Calculations on a neutral Pd-on-Au antisite in La5Pd2Au (I4/mcm) (32-atom cell) with DFT-PBEsol yield a near-Fermi-level density of states (DOS, window half-width ≈ 0.4 eV) of 1.117 states/eV per atom. Calculations on Ca5Ir3O12 (P-62m, #189) with DFT (r2SCAN) yield a near-Fermi-level density of states (DOS, window half-width ≈ 0.4 eV) of 0.515 states/eV per atom. Calculations on La3SnO2 (I4/mmm, #139) with DFT (r2SCAN) yield a near-Fermi-level density of states (DOS, window half-width ≈ 0.4 eV) of 0.399 states/eV per atom. Calculations on Ni replacing Al (Ni_{Al}) in Nb2AlC MAX phase (P63/mmc, #194) (substitution level 1/8) with mBEEF yield a near-Fermi-level density of states (DOS, window half-width ≈ 0.4 eV) of 0.433 states/eV per atom. Calculations on Zr3AlS (Cmcm, #63) with DFT (LDA) yield a near-Fermi-level density of states (DOS, window half-width ≈ 0.4 eV) of 0.712 states/eV per atom. With DFT-PBEsol, we obtain for Li replacing Ni (Li_{Ni}) in NiCu3 (I4/mmm, #139) (substitution level 1/8) a near-Fermi-level density of states (DOS, window half-width ≈ 0.4 eV) of 0.538 states/eV per atom. With DFT-PBEsol, we obtain for Sn replacing In (Sn_{In}) in Ba2SrIn (P4/mmm, #123) (25% Sn-doped) a near-Fermi-level density of states (DOS, window half-width ≈ 0.4 eV) of 1.136 states/eV per atom. Calculations on the neutral La vacancy (V_{La}) (next to 4 As and 2 Se) in La4As3Se (P2/c, #13) (supercell size: 32 atoms) with hybrid DFT (HSE06) yield a near-Fermi-level density of states (DOS, window half-width ≈ 0.4 eV) of 0.132 states/eV per atom. Calculations on ZrHf2Ta2Co (I-4m2) with hybrid DFT (HSE06) yield a near-Fermi-level density of states (DOS, window half-width ≈ 0.4 eV) of 0.780 states/eV per atom and a spin polarization near EF of 5.68 %. Calculations on a neutral F vacancy in CaCrF6 (R-3) (32-atom cell) with DFT-PBEsol yield a near-Fermi-level density of states (DOS, window half-width ≈ 0.4 eV) of 0.503 states/eV per atom, a spin polarization near EF of 100 %, a M_tot per cell of 9 μB and a largest atomic spin magnetic moment of 2.066 μB. Calculations on Nb5Ir7 (Pmm2, #25) with r2SCAN+SOC yield a near-Fermi-level density of states (DOS, window half-width ≈ 0.4 eV) of 0.787 states/eV per atom. With hybrid DFT (HSE06), we obtain for a neutral O interstitial (O_{i}) in Sr2MoAlO6 (Fm-3m, #225) (supercell size: 40 atoms) a near-Fermi-level density of states (DOS, window half-width ≈ 0.4 eV) of 0.007 states/eV per atom, a M_tot per cell of 2 μB and a largest atomic spin magnetic moment of 0.578 μB. With hybrid DFT (HSE06), we obtain for Hf3PTe3 (P21/m) a near-Fermi-level density of states (DOS, window half-width ≈ 0.4 eV) of 0.288 states/eV per atom. With HSE12s, we obtain for a neutral Hf-on-Al antisite (Hf_{Al}) in HfFePtAl (F-43m, #216) (supercell size: 32 atoms) a near-Fermi-level density of states (DOS, window half-width ≈ 0.4 eV) of 0.420 states/eV per atom, a spin polarization near EF of -44.16 %, a M_tot per cell of 23.79 μB and a largest atomic spin magnetic moment of 3.208 μB. With DFT (r2SCAN), we obtain for La3Zn8In3 (C2/m, #12) a near-Fermi-level density of states (DOS, window half-width ≈ 0.4 eV) of 0.484 states/eV per atom. Calculations on Zr replacing Ba (Zr_{Ba}) in BaAg2In2 (Cmme, #67) (substitution level 1/6) with HSE12s yield a near-Fermi-level density of states (DOS, window half-width ≈ 0.4 eV) of 0.544 states/eV per atom. With DFT (r2SCAN), we obtain for Mo substituting for Ru in CaNiRuGe2 (I-4m2) (1 in 5) a near-Fermi-level density of states (DOS, window half-width ≈ 0.4 eV) of 0.418 states/eV per atom. With PBEsol+SOC, we obtain for Ru7Ir3 (P-6m2, #187) a near-Fermi-level density of states (DOS, window half-width ≈ 0.4 eV) of 0.890 states/eV per atom. With DFT (r2SCAN), we obtain for HfNbN2 (Pbcm, #57) a near-Fermi-level density of states (DOS, window half-width ≈ 0.4 eV) of 0.297 states/eV per atom. Calculations on Pt2AgSn4 (R-3m) with AM05 yield a near-Fermi-level density of states (DOS, window half-width ≈ 0.4 eV) of 0.356 states/eV per atom. With HISS, we obtain for ordered Zr0.5Ti0.5Se2 (P2/m, #10) a near-Fermi-level density of states (DOS, window half-width ≈ 0.4 eV) of 0.018 states/eV per atom. With optB88-vdW, we obtain for Hf replacing Y (Hf_{Y}) (next to 8 Mg and 6 Y) in SrMg5Y4 (P4/mmm, #123) (substitution level 1/16) a near-Fermi-level density of states (DOS, window half-width ≈ 0.4 eV) of 0.974 states/eV per atom. With DFT (r2SCAN), we obtain for FeCo4Ni3B4 (Amm2, #38) a near-Fermi-level density of states (DOS, window half-width ≈ 0.4 eV) of 0.629 states/eV per atom, a spin polarization near EF of -52.32 % and a largest atomic spin magnetic moment of 2.716 μB. Calculations on a neutral Mg-on-Zr antisite (Mg_{Zr}) (next to 1 Mg, 12 Ni and 3 Zr) in MgZr3Ni8 (Cm, #8) (supercell size: 36 atoms) with hybrid DFT (HSE06) yield a near-Fermi-level density of states (DOS, window half-width ≈ 0.4 eV) of 0.525 states/eV per atom. With hybrid DFT (HSE06), we obtain for Bi replacing Ag (Bi_{Ag}) in RhAgF6 (R-3, #148) (substitution level 1/4) a near-Fermi-level density of states (DOS, window half-width ≈ 0.4 eV) of 0.056 states/eV per atom, a spin polarization near EF of -99.97 %, a M_tot per cell of 6 μB and a largest atomic spin magnetic moment of 0.667 μB. Calculations on Sn substituting for Pt in Pt (Fm-3m) (1 in 27) with HISS yield a near-Fermi-level density of states (DOS, window half-width ≈ 0.4 eV) of 1.029 states/eV per atom. With DFT (r2SCAN), we obtain for a neutral Ca-on-Au antisite (Ca_{Au}) (3-fold site) in Ca2Au3Sn2 (C2/m, #12) (supercell size: 42 atoms) a near-Fermi-level density of states (DOS, window half-width ≈ 0.4 eV) of 0.318 states/eV per atom. With r2SCAN-L, we obtain for MnP-type tungsten phosphide a near-Fermi-level density of states (DOS, window half-width ≈ 0.4 eV) of 0.462 states/eV per atom. Calculations on Y2CoNiB2N2 (P-4m2) with OFR2 yield a near-Fermi-level density of states (DOS, window half-width ≈ 0.4 eV) of 0.323 states/eV per atom. Calculations on the neutral Co vacancy (V_{Co}) (next to 2 Co and 6 Fe) in Fe3Co4 (R3m, #160) (supercell size: 28 atoms) with SOGGA yield a near-Fermi-level density of states (DOS, window half-width ≈ 0.4 eV) of 1.046 states/eV per atom, a spin polarization near EF of -61.48 %, a M_tot per cell of 56.97 μB and a largest atomic spin magnetic moment of 2.672 μB. With LAK, we obtain for orthorhombic platinum silicide (Pnma, #62) a near-Fermi-level density of states (DOS, window half-width ≈ 0.4 eV) of 0.248 states/eV per atom. With DFT (r2SCAN), we obtain for the neutral Zn vacancy (V_{Zn}) (site 2 of 2) in CaAu6Zn6 (C2/m, #12) (supercell size: 26 atoms) a near-Fermi-level density of states (DOS, window half-width ≈ 0.4 eV) of 0.290 states/eV per atom.